crystal; space group; system; method; substitution energy E_sub [eV]
AgInSe₂O₈; C2/m; substitutional nitrogen on the oxygen site (NO) (site 2 of 3), 1 in 32; PBEsol; 4.12